Simulation summary

| Crystal | Space group | Case | Functional | Remark | Lowest ω_opt(Γ) (< 0 if imaginary) [cm-1] |
|---|---|---|---|---|---|
| MnCo2Sn intermetallic | Fm-3m | +3.38% shear strain between [110] and [001] | hybrid DFT (HSE06) | doubtful | 146.1 |
| 2H-chromium disulfide | P6_3/mmc | +1.8% shear strain between [11-20] and [0001] | DFT (LDA) | - | 23.10 |